Compound	Symmetry	System	expt.	Functional	Remark	Magnetic moment [μ_B/atom]
CrPtTe4	P-3m1	(10-10) surface, 10.3 Å film	-	DFT-PBEsol	-	0.44
CoFeCrSi (110) surface	F4̄3m, No. 216	t_film = 4.0 Å	-	DFT-PBE	-	1.47
AlCoNi	F4̄3m, No. 216	-	-	revPBE	-	0.44
Co	-	thin film exposing the (0001) face, thickness ≈ 8 Å	-	DFT-PBEsol	-	1.66
orthorhombic MnCaO₃ (100) surface	-	t_film = 10.7 Å	-	DFT-PBE	not the ground state	0.60
CoPd	-	(11-20) film, about 8 Å thick, with Pt for the outermost Pd	-	DFT-PBEsol	-	1.14
Pr	P6₃/mmc, No. 194	-	-	PBEsol+U	-	2.27
FeNi (101̄0) surface	R3̄m, No. 166	t_film = 5.0 Å	-	DFT (LDA)	-	1.72
VWTi₂O₈	Cm, No. 8	-	-	PBE+U	-	0.18
Co₃Ir₂	C2/m, No. 12	-	-	DFT-PBE	-	1.09
Ni₂FeMn (110) surface	Pmmm, No. 47	t_film = 6.3 Å	-	optB88-vdW	-	1.98
CoRh (101̄0) surface	P6₃/mmc, No. 194	t_film = 4.5 Å	-	DFT-PBEsol	-	1.28
full-Heusler SnMnNi₂ (110) surface	-	t_film = 4.2 Å	-	DFT-PBE	-	1.13
CoI₂	P3̄m1, No. 164	ultrathin sheet, 4-layer	-	DFT (LDA)	-	0.34
Ni₂H (112̄0) surface	R3̄m, No. 166	t_film = 6.4 Å	-	DFT (LDA)	-	0.23
SnCoRu₂ (110) surface	Fm3̄m, No. 225	t_film = 4.3 Å	-	DFT-r2SCAN	-	1.22
RuCoNi	P3m1	(11-20) surface, 5.1 Å film	-	DFT-PBEsol	-	0.71
Ni₂Rh₃ (100) surface	C2/m, No. 12	t_film = 7.5 Å	-	DFT-PBE	-	0.43
Ru₂TaHfO₈	C2/m, No. 12	-	-	DFT-HSE06	-	0.25
VPBr	P6₃mc, No. 186	ultrathin sheet, 2-layer	-	PBE+D3(BJ)	-	0.13
TaTiO₄	I4₁md, No. 109	-	-	DFT-r2SCAN	-	0.17
CoNiAl2	P4/mmm	-	-	DFT (LDA)	-	0.05
rutile MoO₂ (100) surface	-	t_film = 11.7 Å	-	DFT-PBEsol	-	0.60
MnCl₃	P3₂12, No. 153	-	-	DFT-PBE	not the ground state	1.00
FeCoPtNi	P4mm	(110) surface, 5.5 Å film	-	DFT-PBE	-	1.49
Ni₂Mo₂Fe	C2/m, No. 12	-	-	DFT (LDA)	not the ground state	0.39
RhCoFe₂	Fm3̄m, No. 225	-	-	DFT (LDA)	-	2.09
Pt₄CrV (100) surface	C2/m, No. 12	t_film = 4.2 Å	-	DFT-PBE	not the ground state	0.67
VTiO₄ (100) surface	Cmmm, No. 65	t_film = 9.6 Å	-	DFT (LDA)	-	0.15
L12 Pd₃Fe	-	-	saturation moment per atom 1 μB (Cu3Au type, approximate value)	DFT-r2SCAN	-	1.10
NiCu	P-6m2	(11-20) surface, 8.6 Å film	-	DFT-PBEsol	doubtful	0.19
PrMg₂	I4₁/amd, No. 141	-	-	DFT-PBE	-	0.82